DFT results

When CO2 (space group Pbcn) (at 6 GPa) is calculated with r2SCAN+D3(BJ), the lattice constant a is 4.364 angstrom, the b-axis length is 5.651 angstrom, the c-axis length is 5.275 angstrom, the ρ is 2.247 g/cm3 and the average nearest-neighbor distance is 1.157 angstrom. When CO2 (solid, Pa-3) at ambient pressure is measured, the density is 1582 kg/m³ (183 K).